DFT results

MgMnI4 in R-3m
functional: r2SCAN+U+rVV10 shifted to the HSE06 gap
n∞: 2.09
high-frequency dielectric constant: 4.38
refractive index at 589 nm: 2.16
Δn(λ → ∞): 0.044
birefringence Δn at 589 nm: 0.053
Vd: 23

Li2GdHoF8 in I-4
functional: r2SCAN shifted to the HSE06 gap
n∞: 1.46
high-frequency dielectric constant: 2.14
refractive index at 589 nm: 1.47
Δn(λ → ∞): 0.012
birefringence Δn at 589 nm: 0.012
Vd: 130

Na5AgS3 in C2/c
functional: r2SCAN shifted to the HSE06 gap
n∞: 1.99
high-frequency dielectric constant: 3.95
refractive index at 589 nm: 2.12
Δn(λ → ∞): 0.033
birefringence Δn at 589 nm: 0.069
optical absorption edge at 1 μm⁻¹ (direct transitions only): 2.60 eV

CeAgP4O12 in P21/c
functional: r2SCAN+U shifted to the HSE06 gap
n∞: 1.62
high-frequency dielectric constant: 2.61
refractive index at 589 nm: 1.63
Δn(λ → ∞): 0.033
birefringence Δn at 589 nm: 0.035
Vd: 83

NaUO2(BO3) in Pbcm
functional: r2SCAN shifted to the HSE06 gap
n∞: 1.83
high-frequency dielectric constant: 3.33
refractive index at 589 nm: 1.87
Δn(λ → ∞): 0.044
birefringence Δn at 589 nm: 0.050
Vd: 26

K3SbSe3 in P213
functional: r2SCAN+rVV10 shifted to the HSE06 gap
n∞: 2.15
high-frequency dielectric constant: 4.64
refractive index at 589 nm: 2.32
Vd: 8.1
optical absorption edge at 1 μm⁻¹ (direct transitions only): 3.15 eV
theoretical onset–gap separation (E_onset − E_gap): 0.05 eV

RuBr2Cl2 in Cmmm
functional: r2SCAN+rVV10 shifted to the HSE06 gap
n∞: 2.54
high-frequency dielectric constant: 6.46
refractive index at 589 nm: 3.02
Δn(λ → ∞): 0.281
birefringence Δn at 589 nm: 0.504
optical absorption edge at 1 μm⁻¹ (direct transitions only): 2.02 eV

Rb2NaVBr6 in Fm-3m
functional: r2SCAN+U+rVV10 shifted to the HSE06 gap
n∞: 1.83
high-frequency dielectric constant: 3.34
refractive index at 589 nm: 1.90
optical absorption edge at 1 μm⁻¹ (direct transitions only): 2.65 eV
theoretical onset–gap separation (E_onset − E_gap): 0.07 eV
optical absorption edge at 10 μm⁻¹ (direct transitions only): 4.41 eV

BaAgAuSiTe4 in C2
functional: r2SCAN+rVV10 shifted to the HSE06 gap
n∞: 3.24
high-frequency dielectric constant: 10.5
refractive index at 589 nm: 3.62
Δn(λ → ∞): 0.285
birefringence Δn at 589 nm: 0.475
optical absorption edge at 1 μm⁻¹ (direct transitions only): 0.43 eV

Ge(PO4)(OH) in P21/c
functional: r2SCAN shifted to the HSE06 gap
n∞: 1.69
high-frequency dielectric constant: 2.85
refractive index at 589 nm: 1.70
Δn(λ → ∞): 0.033
birefringence Δn at 589 nm: 0.033
Vd: 76

wurtzstannite Cu2ZnGeS4
functional: r2SCAN shifted to the HSE06 gap
n∞: 2.63
high-frequency dielectric constant: 6.93
refractive index at 589 nm: 2.93
Δn(λ → ∞): 0.112
birefringence Δn at 589 nm: 0.270
optical absorption edge at 1 μm⁻¹ (direct transitions only): 1.92 eV
expt.: Cu2ZnGeS4 (phase not stated): refractive index 2.65 (at 886 nm, at photon energy 1.4 eV), electronic permittivity 6.3 (Sellmeier extrapolation to infinite wavelength, spectroscopic ellipsometry)

Rb3Ho2TmTe6 in C2/m
functional: r2SCAN+rVV10 shifted to the HSE06 gap
n∞: 2.46
high-frequency dielectric constant: 6.07
refractive index at 589 nm: 2.73
Δn(λ → ∞): 0.145
birefringence Δn at 589 nm: 0.254
optical absorption edge at 1 μm⁻¹ (direct transitions only): 2.98 eV

CaVF6 in C2/m
functional: r2SCAN+U shifted to the HSE06 gap
n∞: 1.48
high-frequency dielectric constant: 2.18
refractive index at 589 nm: 1.49
Δn(λ → ∞): 0.016
birefringence Δn at 589 nm: 0.016
Vd: 40

PbBi2S4 in Pnma
functional: r2SCAN shifted to the HSE06 gap+SOC
n∞: 3.86
high-frequency dielectric constant: 14.9
refractive index at 589 nm: 4.70
Δn(λ → ∞): 0.212
birefringence Δn at 589 nm: 0.387
optical absorption edge at 1 μm⁻¹ (direct transitions only): 1.31 eV

Tl3NbSe4 in I-43m
functional: r2SCAN shifted to the HSE06 gap+SOC
n∞: 2.87
high-frequency dielectric constant: 8.23
refractive index at 589 nm: 3.29
optical absorption edge at 1 μm⁻¹ (direct transitions only): 2.52 eV
theoretical onset–gap separation (E_onset − E_gap): 0.16 eV
optical absorption edge at 10 μm⁻¹ (direct transitions only): 2.75 eV

CsNaAc2O4 in Cmcm
functional: r2SCAN shifted to the HSE06 gap
n∞: 1.87
high-frequency dielectric constant: 3.51
refractive index at 589 nm: 1.91
Δn(λ → ∞): 0.015
birefringence Δn at 589 nm: 0.016
Vd: 33